At the PBE level, β-LiAl (space group Fd-3m) shows an electronic density of states near the Fermi level (within about 0.2 eV) of 0.171 states/eV per atom and an average Fermi velocity of 5.609 10⁵ m/s.